Simulation summary

With PET-OMat-S (machine-learned potential), we obtain for Ni4GeSi3 (space group R3, No. 146) a frequency of the lowest Γ-point optical mode (negative values denote imaginary frequencies) of 105.5 cm⁻¹.
With GGA-PBEsol, we obtain for SnSi2Ge3 (space group I-4m2) (-0.75% biaxial strain in the (001) plane) a frequency of the lowest Γ-point optical mode (negative values denote imaginary frequencies) of 57.80 cm⁻¹.
Calculations on L12 FeCu3 (space group Pm-3m, No. 221) with EAM (force field) (remark: not the ground state) yield a frequency of the lowest Γ-point optical mode (negative values denote imaginary frequencies) of 161.4 cm⁻¹.
Calculations on hexagonal LiZnSb with PET-OMAD-S (machine-learned potential) yield a frequency of the lowest Γ-point optical mode (negative values denote imaginary frequencies) of 60.39 cm⁻¹.
With r²SCAN, we obtain for Ba3BPO3 (space group P63/mmc, No. 194) a frequency of the lowest Γ-point optical mode (negative values denote imaginary frequencies) of 46.42 cm⁻¹, a mean high-frequency relative permittivity of 4.698 and an orientationally averaged refractive index in the long-wavelength limit of 2.167.
With GGA-PBEsol, we obtain for 4H-ZnS ((0001) in-plane biaxial strain of -0.75%) a frequency of the lowest Γ-point optical mode (negative values denote imaginary frequencies) of 47.30 cm⁻¹, a mean high-frequency relative permittivity of 6.033, an orientationally averaged refractive index in the long-wavelength limit of 2.456 and an optical birefringence (extraordinary minus ordinary) of 0.025. Measurements on unstrained ZnS (cubic, F-43m) find a refractive index of 2.4 (at 632 nm, 298 K). Measurements on unstrained ZnS (wurtzite, P63mc) find a size of the birefringence of 0.004 (single crystal, at 1400 nm). Measurements on unstrained ZnS (zincblende, F-43m) find an electronic permittivity of 5.35.
Calculations on BP (space group P-6m2, No. 187) with LDA yield a frequency of the lowest Γ-point optical mode (negative values denote imaginary frequencies) of 39.26 cm⁻¹.
With MACE-MPA-0 (machine-learned potential), we obtain for Ta2ZrTiO8 (space group Pmm2) a frequency of the lowest Γ-point optical mode (negative values denote imaginary frequencies) of -172.4 cm⁻¹.
With PET-MAD-S 1.6 (machine-learned potential), we obtain for BaMg2Pb (space group P4/mmm) a frequency of the lowest Γ-point optical mode (negative values denote imaginary frequencies) of 72.52 cm⁻¹.
With optB88-vdW, we obtain for TaNbIr2 (space group P4/mmm, No. 123) a frequency of the lowest Γ-point optical mode (negative values denote imaginary frequencies) of 82.98 cm⁻¹.
With PET-MAD-S 1.6 (machine-learned potential), we obtain for cubic SrTiO3 (pressure: 4 GPa) a frequency of the lowest Γ-point optical mode (negative values denote imaginary frequencies) of 75.07 cm⁻¹.
With GGA-PBEsol, we obtain for VNbC2 (space group P-6m2) (-3% biaxial strain in the (0001) plane, other dimensions held) a frequency of the lowest Γ-point optical mode (negative values denote imaginary frequencies) of 231.0 cm⁻¹.
Calculations on fluorite-type YH2 with PET-MAD-S 1.6 (machine-learned potential) yield a frequency of the lowest Γ-point optical mode (negative values denote imaginary frequencies) of 899.4 cm⁻¹.
With PET-OMat-S+D3(BJ) (machine-learned potential), we obtain for BiCuSeO (space group P4/nmm, No. 129) (pressure: 16 GPa) a frequency of the lowest Γ-point optical mode (negative values denote imaginary frequencies) of 81.77 cm⁻¹.
Calculations on AgFeOSe (space group R3m, No. 160) with PET-OMat-S (machine-learned potential) yield a frequency of the lowest Γ-point optical mode (negative values denote imaginary frequencies) of 26.48 cm⁻¹.
Calculations on Mo6C5 (space group C2/m, No. 12) with PET-OMat-S (machine-learned potential) yield a frequency of the lowest Γ-point optical mode (negative values denote imaginary frequencies) of 73.28 cm⁻¹.